DFT results

Crystal, Space group, System, Functional, Remark, Result
rutile TiO2, P42/mnm, "Al on Ti's site, net spin 1 μB at charge 0 and 0 μB at charge -1", HISS, depends on the cell's size; such values missed their lab check, "energy of the effective phonon mode at charge 0, 1D configuration coordinate for the 0/-1 transition 34 meV; E_rel (q = -1, from the q = 0 geometry) 1.64 eV; HR factor, q = -1, starting at the q = 0 geometry 42; energy of the effective phonon mode at charge -1, 1D configuration coordinate for the 0/-1 transition 35 meV; 0 K emission peak width (FWHM) for capture of a CBM electron by the 0 charge state 0.58 eV"
diffusion of the interstitial Cu along the Σ5 (210)[001] symmetric tilt grain boundary in rock-salt TiN, -, -, RPBE, not checked against measurements, E_segr vs the same defect in bulk TiN (<0 = bound) -6.42 eV
chlorine-passivated Si0.5Ge0.5(100)-2×1 surface (one Cl on each dimer atom), -, "surface Ge atom (bonded to 3 Si, and to C of the adsorbate; 1.9 Å below the adsorbate-free surface's top heavy atom) beside reacted GaEt3 (split into C4H10ClGa (with Cl from the slab, on Cl) and C2H5 (on Ge)), coverage = 0.82/nm2", HSE06 ΔSCF on r2SCAN+rVV10 geometries, "its lab check passed, but had no case like this; one random arrangement of the alloy; a 3p hole stands in for the 3d one; other products may be lower", "Ge 3d5/2 core-level binding energy (CLBE, from the surface's pre-adsorption vacuum level, aligned to one measured peak) 35.14 eV; ΔBE(Ge 3d5/2) vs. the substrate peak 0.02 eV"
GaN, -, "Li_Ga–As_N pair, charge -1, spin 1/2, about C3v symmetry, nucleus: Li with 3 N at 1.96 Å, 1 As at 2.39 Å and 3 Ga at 2.64 Å, part of the defect, 2.39 Å from the atom with the most spin", PBEsol on HSE06 geometries, -, isotropic HFCC of ⁷Li 0.89 MHz; lithium-7 axial hyperfine parameter (A∥ − a_iso)/2 1.51 MHz; e²qQ/h for ⁷Li -0.35 MHz; ∫(ρ↑ − ρ↓) dV over the atom's Voronoi cell 0.039 electrons
the gas-phase ligand exchange PtH(CH3)(cod) + AlH3 → PtH2(cod) + AlH2(CH3), -, "cod: 1,5-cyclooctadiene", transition-state theory with Eckart tunneling on ωB97M-V//ωB97X-D3(BJ), "not checked against measurements; in ωB97M-V at 300 °C it's limited by collisions, so only an upper bound; one step's saddle wasn't found in DFT; overstated, as the saddle lies below the reactants", high-pressure-limit log₁₀(reaction efficiency per collision) at 100 °C 0.0; high-pressure-limit log₁₀(reaction efficiency per collision) at 200 °C 0.0; high-pressure-limit log₁₀(reaction efficiency per collision) at 300 °C -0.2; high-pressure-limit log₁₀(reaction efficiency per collision) at 400 °C -0.5
otherwise clean AlN(10-10) surface, -, "reaction SiH2Cl2(g) + NH2* → NH(SiH2Cl)* + HCl(g) (exchange with a surface group; the two bonds swap partners) at a surface Al atom, H on an adjacent N atom, 1.23 nm² surface cell", HSE06-D3(BJ)//r2SCAN+rVV10, not checked against measurements; no saddle was found; the reference surface relaxed to a lower form; the surface rearranged as it relaxed, transition-state energy above the adsorbed reactants 3.31 eV
COOH on Mo(321) with 7.2 preadsorbed Cl atoms per nm², -, lateral cell area: 1.11 nm², RPBE//rev-vdW-DF2, the same calculation in rev-vdW-DF2 missed its lab check on clean surfaces, "reaction energy to form it from the gases H2O, CH4 and H2 2.15 eV; ΔΔE_ads vs. clean surface (positive = weaker binding) 0.93 eV"
"rearranged form of fluorinated monoclinic HfO2(-111), with F, then modified (O replaced by 2 F: 4.6 per nm²)", -, "recoil ejection of HfF4 from the surface, single trajectory, E_recoil = 4.253 eV, whole-group kick of HfF4 (shared ligands counted) outward along the normal, 2 Hf-F + 2 F-Hf anchoring bonds, Hf depth 1.26 Å below the highest atom, 1.31 nm² cell at 0 K", r2SCAN molecular dynamics, "may be off, as the trajectory didn't conserve energy well", sum of the sphere-projected local magnetic moments on the HfF4 at 467.03 fs 0.00 Bohr magnetons; sum of the sphere-projected local magnetic moments on the HfF4 at 578.03 fs 0.00 Bohr magnetons; sum of the sphere-projected local magnetic moments on the HfF4 at 695.02 fs 0.00 Bohr magnetons
bare β-Mo2N(001), -, "recoil ejection of Mo from the surface, kick along the outward normal to the Mo atom, which has 2 Mo-N bonds to the surface and lies 0.43 Å below the highest atom, 1.44 nm² cell at 0 K, one trajectory after a recoil of 7.835 eV", r2SCAN molecular dynamics, -, E⊥(Mo) at t = 162.01 fs 0.68 eV; E⊥(Mo) at t = 206.92 fs 0.52 eV
alpha-Si3N4, P31c, "Li_Si center, 6c Wyckoff site, 4 N neighbors, mean distance 1.74 Å", HSE06, this charge state isn't settled, "shortest Li–N separation, defect charge +1 1.91 Å; lithium displacement from the lattice site in the +1 charge state 1.31 Å"
interstitial Cl in amorphous In-Ga-Zn oxide (In:Ga:Zn = 1:1:2), -, "at a site where it rests at charge -1 as a chloride ion, with Cl bonded to Zn at 2.42 Å, Ga at 2.54 Å, Zn at 2.61 Å, Fermi level at the conduction band minimum, against ½Cl2", DD-PBE0, a learned potential made the glass; not checked against measurements; one site in one model; includes a lasting rearrangement of the glass, E_f (q = -1) -1.20 eV
Si(110) with adsorbed H covering the rest of the surface, -, "band of the bend of SiH bonded to Ge and two Si (2 modes per cell) at the reacting site after the step BH3(g) → BH2* + H* (at two bonded surface atoms (bare Ge and bare Ge)), A_cell = 1.3 nm²", r2SCAN+rVV10, not checked against measurements; the product may have lower forms, IR band intensity per simulation cell (electric field along the surface normal) 1.3 km/mol
beta-Ga2O3, C2/m, "Be on Ga's site next to F on O's site, charge 0, on the Ga site with 4 O at 1.84 to 1.87 Å and the O site with 3 Ga at 1.84 to 1.94 Å, atom: Be with 3 O at 1.57 to 1.61 Å, part of the defect", PBEsol ΔSCF on r2SCAN geometries, "such values missed their lab check, which had only other elements", Be 1s core-level binding energy shift relative to substitutional Be on the Ga site in charge state -1 0.67 eV
a-Ga-Zn-O (cation ratio Ga:Zn = 1:1), -, "O atom (bonded to 2 Ga and 1 Zn; 3.99 Å from the defect) at an O vacancy (charge +2; the missing O was bonded to 2 Ga and 2 Zn; nearest metals Ga at 1.8 Å, Ga at 2.0 Å, Zn at 2.1 Å, Zn at 2.6 Å and Zn at 3.4 Å)", LAK on r2SCAN geometries, such values missed their lab check; a learned potential made the glass, ¹⁷O QCC (C_Q) 5.37 MHz
"substrate-free ZrO2 film with a thickness of 6 cation layers, cut parallel to the (100) plane of the polar Pca21 crystal", -, "polar c direction, nothing adsorbed, each 51 Å² 1×2 cell with 1 O vacancy and 1 Mg in place of Zr, Mg in the second cation plane from the top", LDA on r2SCAN+rVV10 geometries, the same calculation in r2SCAN+rVV10 missed its lab check; the doped film is only metastable with the dopants in the middle; includes a rearrangement of a face with the dopants in the middle, E_seg relative to the middle of the film (negative means favorable) -0.823 eV per Mg
interstitial Mo in a-SiCN:H with 21 at.% H, -, "charge state +3, EF at midgap, averaged over the lowest-energy site of each cell", DD-PBE0 on r2SCAN geometries, not checked against measurements; the glass is a bond-switching model; the guest binds to a flaw of the glass in some cells; the glass settled further in some cells, insertion energy relative to an isolated Mo atom -1.19 eV